Formula	Symmetry	System	Theory	Remark	Surface formation energy [J/m2]	experimental value
YZrTaN$_4$(112)	Pnma	-	DFT (PBEsol)	-	1.62	-
ScAl3O6	Cm	(20-1) surface	DFT (r2SCAN)	-	1.13	-
Se2S	C2	(111) surface	r²SCAN+rVV10	-	0.26	-
Cs2Au2Cd	Immm	(001) surface	r²SCAN+rVV10	-	0.21	-
tolovkite (IrSbS)	P213	(201) surface	r²SCAN+rVV10	-	1.79	-
Gd$_2$Ni$_2$O$_7$(311)	Fd$\bar{3}$m	-	DFT (r2SCAN)	may be polar	1.63	-
Ir2Pt3P10	P21/c	(10-1) surface	DFT (r2SCAN)	-	1.87	-
TiTc$_2$Si(210)	Fm$\bar{3}$m	-	DFT (r2SCAN)	-	2.41	-
Mg$_3$PbO(210)	Pm$\bar{3}$m	-	r²SCAN+rVV10	-	0.85	-
V2MoC3	P-6m2	(10-10) surface	DFT (r2SCAN)	-	2.34	-
Cu2ZnTiTe4	P-42m	(110) surface	DFT (r2SCAN)	-	0.50	-
AlSiCN(100)	Pmn2$_1$	-	DFT (r2SCAN)	-	2.59	-
VO2F	Cc	(010) surface	DFT (r2SCAN)	-	0.26	-
HfCu(110)	P4/nmm	-	DFT (r2SCAN)	-	1.90	-
Rb$_2$Na$_2$Sn$_2$Sb$_2$BrCl(10$\bar{1}$4)	P$\bar{3}$m1	-	r²SCAN+rVV10	may be polar	0.43	-
gamma-Si3N4	Fd-3m	(310) surface	r²SCAN+rVV10	-	3.36	Si3N4 (phase not stated): mean surface energy = 1.8 J/m² (powder, clean, not oxidised)
HgTa$_3$O$_7$F$_3$(010)	Amm2	-	DFT (r2SCAN)	-	1.14	-
GaAl3As4	P-4m2	(201) surface	DFT (r2SCAN)	may be polar	1.00	-
K$_3$AgAl$_4$O$_8$(011)	P2$_1$2$_1$2$_1$	-	r²SCAN+rVV10	-	1.30	-
Ta$_2$Nb$_4$PtAl(112)	Pmmm	-	DFT (r2SCAN)	-	2.40	-
PdSiSe$_3$(20$\bar{3}$)	C2/m	-	r²SCAN+rVV10	-	0.18	-
TiNbRu$_2$(211)	Fm$\bar{3}$m	-	DFT (r2SCAN)	-	2.45	-
Mg$_3$VO$_4$(121)	P2/c	-	r²SCAN+U	-	1.17	-
Cs2RbGaOS2	P21/c	(010) surface	DFT (r2SCAN)	-	0.20	-
InS(331)	Fm$\bar{3}$m	-	DFT (r2SCAN)	perhaps lowered by a distortion	0.01	-
InGaS2	Pmn21	(010) surface	r²SCAN+rVV10	-	0.55	-
Al$_3$AsS$_6$(11$\bar{2}$1)	P6$_3$	-	DFT (r2SCAN)	may be polar	0.56	-
TlTaS$_3$(011)	Pnma	-	r²SCAN+rVV10	-	0.44	-
BaSr$_3$Be$_4$Si$_4$(0001)	P$\bar{3}$m1	-	DFT (r2SCAN)	-	0.92	-
Zr$_3$SeS$_5$(001)	Pnma	-	r²SCAN+rVV10	-	0.26	-
NaNbO$_3$(02$\bar{2}$1)	R3c	-	DFT (r2SCAN)	-	1.05	-
CsKAl2O4	Pbca	(102) surface	r²SCAN+rVV10	-	1.19	-